DFT results

crystal & case & method & remark & ΔE$_B$(Zn 1s, initial state) with respect to the pristine-film Zn average [eV] & initial-state ΔBE(Zn 1s) vs. the same atom without the defect [eV] \\
\hline
amorphous In-Zn oxide (In:Zn = 1:5) & Zn atom (bonded to 4 O; 2.86 Å from the defect) at interstitial H (charge +1; as a hydroxyl; nearest metals Zn at 2.2 Å, Zn at 2.3 Å, Zn at 2.5 Å, Zn at 2.8 Å and Zn at 2.9 Å) & r2SCAN & not checked against measurements; a learned potential made the glass; without the cell's charged background, about 0.2 eV higher per unit of positive charge; with the core hole its sign may differ & 0.50 & 0.19 \\
amorphous multicomponent oxide with In, Ga and Zn cations in a mole ratio of 2:1:3 & Zn atom (bonded to 5 O; 3.18 Å from the defect) at an O vacancy holding one H (charge +1; as H on metal; the missing O was bonded to 2 In and 1 Ga; nearest metals In at 2.1 Å, In at 2.3 Å, Ga at 2.7 Å, Zn at 3.0 Å and Ga at 3.2 Å) & r2SCAN & not checked against measurements; a learned potential made the glass; includes a lasting rearrangement of the glass; without the cell's charged background, about 0.2 eV higher per unit of positive charge; with the core hole its sign may differ & -0.06 & 0.12 \\
amorphous multicomponent oxide with In, Ga and Zn cations in a mole ratio of 10:1:1 & Zn atom (bonded to 3 O; to 4 O without the defect; 2.61 Å from the defect) at an O vacancy (charge 0; the missing O was bonded to 3 In and 1 Zn; nearest metals In at 2.1 Å, In at 2.1 Å, Zn at 2.6 Å, In at 2.9 Å and Zn at 3.7 Å) & r2SCAN & not checked against measurements; a learned potential made the glass; with the core hole its sign may differ & 0.79 & 0.86 \\
amorphous multicomponent oxide with In, Ga and Zn cations in a mole ratio of 1:3:6 & Zn atom (bonded to 3 O; to 4 O without the defect; 2.57 Å from the defect) at an O vacancy holding two H (charge +2; as one H on metal and a hydroxyl; the missing O was bonded to 2 Ga and 1 Zn; nearest metals Ga at 1.8 Å, Ga at 1.9 Å, Zn at 2.6 Å, Zn at 3.2 Å and Ga at 3.4 Å) & r2SCAN & not checked against measurements; a learned potential made the glass; without the cell's charged background, about 0.2 eV higher per unit of positive charge; with the core hole its sign may differ & 0.78 & 0.93 \\
amorphous Ga-Zn-O with Ga:Zn = 2:1 & Zn atom (bonded to 4 O; to 6 O without the defect; 2.45 Å from the defect) at an O vacancy holding one H (charge +1; as H on metal; the missing O was bonded to 2 Ga and 2 Zn; nearest metals Ga at 1.7 Å, Ga at 2.2 Å, Zn at 2.5 Å, Zn at 2.5 Å and Zn at 2.9 Å) & r2SCAN & not checked against measurements; a learned potential made the glass; without the cell's charged background, about 0.2 eV higher per unit of positive charge; with the core hole its sign may differ & 0.00 & 0.40 \\
amorphous In-Zn-O with In:Zn = 1:2 & Zn atom (bonded to 4 O; 3.60 Å from the defect) at an O vacancy (charge +2; the missing O was bonded to 2 In and 2 Zn; nearest metals Zn at 2.2 Å, In at 2.5 Å, Zn at 2.6 Å, In at 2.6 Å and Zn at 3.3 Å) & r2SCAN & not checked against measurements; a learned potential made the glass; without the cell's charged background, about 0.2 eV higher per unit of positive charge; with the core hole its sign may differ & 0.24 & 0.08 \\
amorphous multicomponent oxide with In, Ga and Zn cations in a mole ratio of 1:1:2 & Zn atom (bonded to 4 O; 3.44 Å from the defect) at an O vacancy holding one H (charge -1; as H on metal; the missing O was bonded to 1 In, 1 Ga and 2 Zn; nearest metals In at 2.0 Å, Zn at 2.0 Å, Zn at 2.1 Å, Ga at 2.2 Å and Zn at 3.4 Å) & r2SCAN & not checked against measurements; a learned potential made the glass; metals trap two of the electrons, and in HSE06 such forms are almost never as stable as charge +1; without the cell's charged background, about 0.2 eV higher per unit of positive charge; with the core hole its sign may differ & 0.16 & 0.02 \\
amorphous In-Zn oxide (In:Zn = 1:1) & Zn atom (neighbours O at 1.93, 1.94 and 1.97 Å; H at 1.67 Å; nearest metal Zn at 2.72 Å; 1.67 Å from the defect) at an O vacancy holding two H (charge 0; as two H on metals; the missing O was bonded to 3 In; nearest metals In at 1.9 Å, In at 2.3 Å, In at 2.4 Å, Zn at 3.2 Å and Zn at 3.3 Å) & r2SCAN & not checked against measurements; a learned potential made the glass; includes a lasting rearrangement of the glass; with the core hole its sign may differ & 0.14 & -0.21 \\
amorphous InGaZnO4 of low density (4.75 g/cm³) & Zn atom (neighbours O at 1.96, 1.96 and 2.15 Å; H at 1.73 Å; nearest metal Zn at 2.63 Å; 1.73 Å from the defect) at an O vacancy with one H 4.3 Å away (charge +1; as H on metal; the missing O was bonded to 2 In and 1 Ga; the metals nearest to the vacant site are Ga at 1.9 Å, In at 2.4 Å, In at 2.9 Å, Zn at 3.3 Å and Zn at 4.0 Å) & r2SCAN & not checked against measurements; a learned potential made the glass; without the cell's charged background, about 0.2 eV higher per unit of positive charge; with the core hole its sign may differ & 0.76 & 0.23 \\
amorphous In-Zn-O with In:Zn = 1:3 & Zn atom (bonded to 4 O; 2.95 Å from the defect) at interstitial H (charge -1; as a hydroxyl; nearest metals Zn at 2.5 Å, In at 2.5 Å, Zn at 2.6 Å, In at 2.7 Å and Zn at 2.7 Å) & r2SCAN & not checked against measurements; a learned potential made the glass; it may ionize in a larger cell; metals trap two of the electrons, and in HSE06 such forms are almost never as stable as charge +1; without the cell's charged background, about 0.2 eV higher per unit of positive charge; with the core hole its sign may differ & 0.06 & 0.18 \\
amorphous Ga-Zn oxide (Ga:Zn = 1:5) & Zn atom (bonded to 4 O; 3.40 Å from the defect) at interstitial H (charge -1; as H on metal; nearest metals Zn at 1.6 Å, Zn at 1.8 Å, Zn at 3.0 Å, Zn at 3.0 Å and Zn at 3.2 Å) & r2SCAN & not checked against measurements; a learned potential made the glass; usually not the lowest form at this charge; without the cell's charged background, about 0.2 eV higher per unit of positive charge; with the core hole its sign may differ & 0.47 & 0.13 \\
amorphous Ga-Zn-O with Ga:Zn = 1:2 & Zn atom (bonded to 4 O; 3.26 Å from the defect) at an O vacancy (charge 0; the missing O was bonded to 4 Zn; nearest metals Zn at 1.7 Å, Zn at 1.8 Å, Zn at 2.0 Å, Zn at 3.1 Å and Zn at 3.3 Å) & r2SCAN & not checked against measurements; a learned potential made the glass; with the core hole its sign may differ & -0.27 & 0.16 \\
amorphous multicomponent oxide with In, Ga and Zn cations in a mole ratio of 1:1:4 & Zn atom (bonded to 4 O; 2.30 Å from the defect) at an O vacancy holding one H (charge -1; as H on metal; the missing O was bonded to 1 In and 2 Zn; nearest metals Zn at 1.6 Å, Zn at 1.8 Å, In at 1.8 Å, Zn at 2.8 Å and In at 2.9 Å) & r2SCAN & not checked against measurements; a learned potential made the glass; metals trap two of the electrons, and in HSE06 such forms are almost never as stable as charge +1; without the cell's charged background, about 0.2 eV higher per unit of positive charge; with the core hole its sign may differ & -0.10 & -0.17 \\